## O12Pu3SrTl2 (C2/m)
DFT-r2SCAN results
energy of formation: -2.32 eV/atom

## AgSnNb2S4 (P-3m1)
DFT-r2SCAN results
shear modulus: 31.9 GPa
Young's modulus: 84.9 GPa
Poisson ratio: 0.33
density: 5.57 g/cm³
hydrostatic bulk modulus: 82.8 GPa
universal anisotropy index: 5.2

## AcMgPbI (R-3m)
r2SCAN + spin-orbit coupling results
valence spin splitting: 0.00 meV
valence spin splitting coefficient α: 0.00 eV Å
conduction spin splitting: 0.00 meV
conduction spin splitting coefficient α: 0.00 eV Å

## BiCl6Cr (C2)
r2SCAN+U+rVV10 results
largest spin moment within a sphere: 2.73 μB

## C3H5AgOS2 (P21/c)
r2SCAN+rVV10 shifted to the HSE06 gap results
onset of direct absorption at 1 per μm: 2.90 eV
calculated onset above band gap: 0.11 eV
onset of direct absorption at 10 per μm: 3.14 eV
direct absorption at 589 nm: 0.00 per μm
efficiency of an ideal solar cell 0.5 μm thick by direct absorption: 6.1 %

## CMgNbSc2 (P4/mmm)
DFT-r2SCAN results
resistivity times mean free path along worst axis: 28.5 ×10⁻¹⁶ Ω m²

## KDy(C2O4)(SO4)·H2O (P21/c)
r2SCAN+rVV10 results
electron mass (along b): 1.7 m_e
electron mass (at 7° from the normal to the bc plane): 10 m_e
electron mass (at 7° from c): 12 m_e

## Br9Cs3Hg2Sn (P-3m1)
r2SCAN+rVV10 results
states at Fermi level with spin-orbit coupling: 0.07 per eV per atom

## As4Mn3O16Zn3 (P21/c)
r2SCAN+U results
mean Bader basin volume (Zn): 10.0 Å³
mean Bader basin volume (Mn): 11.1 Å³
mean Bader basin volume (As): 7.9 Å³
mean Bader basin volume (O): 14.9 Å³

## quartz-type AsBO4 (P3121)
DFT-r2SCAN results
hole mass (in the ab plane): 9.4 m_e
hole mass (along c): 3.6 m_e

## Hf6RhSe2 (P-62m)
DFT-r2SCAN results
width of hyperbolic range: 0.00 eV
mean interband ε2 from 800 to 2500 nm: 40

## Au8Mg (I4/mmm)
DFT-r2SCAN results
mean Bader charge (Mg): 1.66 e
mean Bader charge (Au): -0.21 e

## NbO(AsO4) (P4/n)
DFT-r2SCAN results
elastic constant (C11): 175 GPa
elastic constant (C12): -21.5 GPa
elastic constant (C13): 30.1 GPa
elastic constant (C33): 102 GPa
elastic constant (C44): 46.7 GPa
elastic constant (C66): 52.4 GPa

## La3Ag2Al (P4/mmm)
DFT-r2SCAN results
plasma frequency: 3.34 eV
rms Fermi velocity: 3.66 ×10⁵ m/s
resistivity times mean free path: 19.3 ×10⁻¹⁶ Ω m²
lowest plasma frequency: 2.80 eV
highest plasma frequency: 3.58 eV
resistivity times mean free path along best axis: 17.8 ×10⁻¹⁶ Ω m²

## Ag8Al4Y (I4/mmm)
DFT-r2SCAN results
shear modulus: 37.0 GPa
Young's modulus: 98.9 GPa
Poisson ratio: 0.34
density: 7.71 g/cm³
hydrostatic bulk modulus: 101 GPa
universal anisotropy index: 0.92

## MoTa3W2 (Cmmm)
DFT-r2SCAN results
mean Bader basin volume (Ta): 14.9 Å³
mean Bader basin volume (W): 19.1 Å³
mean Bader basin volume (Mo): 17.4 Å³